## Fr2AgAsCl6 [Fm-3m], +2.4% biaxial strain in the (001) plane, other dimensions held
r2SCAN results
lowest q = 0 optical phonon frequency ν_opt (minus sign if imaginary): 23.40 1/cm
average high-frequency dielectric constant: 4.283
n_∞ (orientational average): 2.070
optical anisotropy Δn (n_e − n_o): 0.047

## SrAg2GeS4 [I222]
PET-OMat-S (machine-learned potential) results
lowest q = 0 optical phonon frequency ν_opt (minus sign if imaginary): 51.05 1/cm
average lattice thermal conductivity at 300 K: 0.538 W/(m K)
mean κ_lat of the monoisotopic crystal at T = 300 K: 0.540 W/(m K)

## In2BiSbTe4 [P2/m]
PBEsol results
lowest q = 0 optical phonon frequency ν_opt (minus sign if imaginary): 33.92 1/cm

## InSiS3 [P-31m, trigonal], (0001)-plane biaxial strain: +1%, cell clamped out of plane
r2SCAN+D3(BJ) results
lowest q = 0 optical phonon frequency ν_opt (minus sign if imaginary): 57.45 1/cm